Computed values

* scandium aluminate (R3c, no. 161): GGA-PBEsol (remark: doubtful) average electron effective mass 2.73 m₀